First-principles data

Compound & Symmetry & Functional & Result \\
\hline
GaPt9La2 & Cmmm & r²SCAN & interband ε2 at 0.5 eV 72; interband ε2 at 0.75 eV 53; interband ε2 at 1 eV 43; interband ε2 at 1.25 eV 42; interband ε2 at 1.5 eV 34; interband ε2 at 2 eV 26 \\
Pd2LaSrP2 & P-3m1 & r²SCAN & interband ε2 at 0.5 eV 19; interband ε2 at 0.75 eV 12; interband ε2 at 1 eV 7.4; interband ε2 at 1.25 eV 8.1; interband ε2 at 1.5 eV 11; interband ε2 at 2 eV 8.1 \\
SnGa3Ag4Sr2 & P-4m2 & r²SCAN & interband ε2 at 3 eV 4.7; interband ε2 at 5 eV 4.6 \\
Ag3Y3La2 & Immm & r²SCAN & interband ε2 at 0.5 eV 74; interband ε2 at 0.75 eV 53; interband ε2 at 1 eV 38; interband ε2 at 1.25 eV 26; interband ε2 at 1.5 eV 22; interband ε2 at 2 eV 14 \\